Computed values

[ωB97M-V/SMD//B3LYP-D4] silicon nitride cluster model SiF3-N(SiH3)2 in the second intermediate state of its Si–N bond-breaking reaction with HF in water, 3 further explicit waters, etchant at 1 mol/L, associative path; at this point: adduct: Si-N Wiberg bond order (bond to the leaving group) = 0.47, IAO atomic charge at the Si centre = 2.04 e, q_IAO(leaving N) = -1.12 e
[HSE06 on r2SCAN geometries] a-InGaZnO4, O atom (bonded to 2 In and 1 Ga; 2.90 Å from the defect) at interstitial H (charge -1; as H on metal; nearest metals In at 1.8 Å, In at 2.0 Å, Ga at 3.0 Å, Ga at 3.0 Å and In at 3.1 Å) (remark: such values missed their lab check; a learned potential made the glass; usually not the lowest form at this charge; includes a lasting rearrangement of the glass): ¹⁷O quadrupole coupling C_Q (eQV_zz/h) = 5.18 MHz
[DD-PBE0 on HSE06 geometries] ZrHfO4 [#7], (C_O–H_i) defect complex, polar orthorhombic phase, Hf and Zr in alternate (001) planes, charge 0, spin 1/2, on the O site with 2 Hf and 1 Zr at a mean 2.11 Å, about C1 symmetry, nucleus: Zr with 6 O at 2.05 to 2.29 Å and 1 C at 2.30 Å, 2.3 Å from the atom with the most spin (remark: this charge is never the stable one; the isotropic part is numerically unsure by about 3 MHz; the isotropic part lacks core polarization): ⁹¹Zr Fermi contact term A_iso = -60.1 MHz
[optB88-vdW//r2SCAN+rVV10] clean (111) facet of Cu, reaction AlMe3 → AlMe2* + Me* (AlMe3 = trimethylaluminium) at a full inhibitor layer of acetic acid (bound by AcOH → C2H3O2* + ½ H2; 6.7 per nm²), less one molecule per cell,, surface cell area 1.48 nm² (remark: not checked against measurements; the inhibitors move aside, over an unknown barrier): energy of the adsorbed products relative to the separated reactants = -1.92 eV
[r2SCAN+rVV10] gaseous propane (C3H8), C atom (bonded to 3 H and C; one of 2 alike), in the isolated-molecule limit: bond length d(C-H) = 1.09 Å, d(C–C) = 1.52 Å
[optB88-vdW//rev-vdW-DF2] the reaction Ru(C6H6)* → Ru(cyclo[CCHCHCHCHCH])* + H* on Ru/Si-terminated CsCl-type RuSi(110) (remark: the same calculation in rev-vdW-DF2 missed its lab check): Ea from the adsorbed reactant = 1.78 eV
[HSE06 on r2SCAN+rVV10 geometries] hexagonal Al0.67Sc0.33N (layered, basal planes fixed flat) with 12.5% Ca cation-site occupancy and a compensating N-site vacancy fraction of 4.17%, stress-free, Al26Sc16Ca6N46 SQS supercell, one configuration (remark: this method missed its lab check): computed band-gap energy (counting any defect levels) = 2.08 eV
[HSE06-D3(BJ)//r2SCAN+rVV10] amorphous SiO2 with 4.1 OH per nm², HCOOH adsorbed, 1.45 nm² cell (remark: not checked against measurements; one patch of a glass that a learned potential made; the slab has a lower form): ΔE_ads for the molecularly adsorbed state (negative = stable) = -0.90 eV
[LAK on r2SCAN geometries] In-Ga-O in the amorphous phase (In:Ga at. ratio 2:1), O atom (bonded to 2 In and 1 Ga; 3.06 Å from the defect) at interstitial H (charge -1; as H on metal; nearest metals In at 1.9 Å, In at 2.0 Å, In at 2.4 Å, Ga at 2.7 Å and Ga at 3.2 Å) (remark: such values missed their lab check; a learned potential made the glass; usually not the lowest form at this charge): ¹⁷O quadrupole coupling C_Q (eQV_zz/h) = 4.71 MHz
[DFT-r2SCAN] regular Al–O bond near the interface between amorphous InGaZn4O7 and amorphous Al2O3 on top of it, 0.9 Å into the amorphous Al2O3 from interface 1, total charge 0, reaction: Al-O + H2 → Al-H + H-O (remark: one path at one site in one model; not checked against measurements): Ea,rev = 0.39 eV
[r2SCAN+rVV10 with PBEsol's Born charges and ε∞] RP Sr3Hf2O7, (001) film at 0% biaxial strain, space group Cmc21, the ideal Ruddlesden-Popper cell's axes a ≤ b, single domain at 0 K and fixed strain (remark: not checked against measurements): relative permittivity normal to the film between −1 and +1 MV/cm = 16.7, induced polarization along the film normal at E = 1 MV/cm = 1.39 μC cm⁻², dielectric energy storage density under a field of 1 MV/cm perpendicular to the film = 0.69 J/cm³
[LAK on r2SCAN geometries] In-Zn-O in the amorphous phase (In:Zn at. ratio 1:1), In atom (neighbours O at 2.05, 2.07, 2.09 and 2.13 Å; nearest metal In at 3.11 Å; 2.18 Å from the defect) at an O vacancy (charge +1; the missing O was bonded to 3 In; nearest metals In at 2.2 Å, In at 2.2 Å, In at 2.4 Å, Zn at 3.2 Å and Zn at 3.4 Å) (remark: a learned potential made the glass; it may ionize in a larger cell; this form is never the stable one in HSE06): atomic s spin population ρs in the PAW sphere = 0.040 electrons, α minus β p-electron population in the atom's PAW sphere = 0.033 electrons, d component of the site-projected spin magnetisation (PAW sphere) = 0.011 electrons
[r2SCAN+rVV10 on rescaled rev-vdW-DF2 geometries] C substituting for one Ti atom at a depth of 1.8 Å in Si-terminated C54 TiSi2(111), a < b < c setting, C relaxes off-site (remark: the same calculation in rev-vdW-DF2 missed its lab check on pure metals; the clean surface is partly reconstructed; reference state: metastable, as a structure with a displaced host atom lies lower): E_seg (vs. equivalent site 4.7 Å deep, negative when this site is preferred) = -1.18 eV
[CCSD(T)//ωB97X-D3(BJ)] gas-phase dissociation PbMe → Pb + CH3 (remark: not checked against measurements; an atom's spin-orbit lowering may be too small): bond dissociation energy at 0 K = 1.58 eV
[BEEF-vdW on rev-vdW-DF2 geometries] clean Mo(110) single-crystal surface, ordered monolayer of the thiol C12H26S (R-SH → RS* + ½ H2, R = dodecyl), 3.58 molecules per square nanometre, with 1 in the computational cell (remark: not checked against measurements): grafting energy per molecule from the vapour onto the ungrafted surface (favourable when negative) = -3.05 eV, work function of the unfunctionalized surface = 4.79 eV
[ωB97X-D3(BJ)] transition state of the gas-phase ligand exchange Rh(acac)3 + AlH3 → RhH(acac)2 + AlH2(acac), singlet path; acac: acetylacetonate: magnitude of the imaginary vibrational frequency = 304 cm-1, r_Rh–Al (extra reactant–reactant bond) = 3.02 Å, Mayer bond order (MBO) of the additional Rh–Al bond linking the reactants = 0.19, Hirshfeld group charge Q of the atoms originating from the first reactant = 0.25 e